In6P2AsSb3 (Pmm2, No. 25) by PBE0 => calculated widest gap in the density of states around E_F 0.777 eV, calculated highest occupied to lowest unoccupied eigenvalue gap 0.777 eV
ZnGeO3 ilmenite, substitutional phosphorus on the germanium site, 1 of 8 replaced by HSE => calculated widest gap in the density of states around E_F 4.056 eV, calculated highest occupied to lowest unoccupied eigenvalue gap 0.000 eV
Sr2CaSnTe4 (P2/m, No. 10) by M08-HX => calculated widest gap in the density of states around E_F 4.170 eV, calculated highest occupied to lowest unoccupied eigenvalue gap 4.170 eV
Ba2ZnO3 (C2/c, No. 15), substitutional scandium on the barium site (site 2 of 2), 1 of 8 replaced by HSE => calculated widest gap in the density of states around E_F 4.034 eV, calculated highest occupied to lowest unoccupied eigenvalue gap 0.000 eV
Rb2PdF2Cl2 (Cmmm, No. 65) by vdW-DF3-opt1 (remark: doubtful) => calculated widest gap in the density of states around E_F 1.649 eV
Sc13Ag13S2O24 (P-1, No. 2), close dopant pair by RS-DDH => calculated widest gap in the density of states around E_F 3.662 eV, calculated highest occupied to lowest unoccupied eigenvalue gap 3.662 eV
As2S3 (Pnma, No. 62) by HSE06+D3(BJ) => calculated widest gap in the density of states around E_F 1.801 eV, calculated highest occupied to lowest unoccupied eigenvalue gap 1.801 eV; vs measured: As2S3 (amorphous): optical gap = 2.32 eV (298 K, Tauc gap)
SnPS3 (P21/c, No. 14), substitutional silicon on the phosphorus site, 1 of 8 replaced by r²SCAN => calculated widest gap in the density of states around E_F 1.925 eV, calculated highest occupied to lowest unoccupied eigenvalue gap 0.000 eV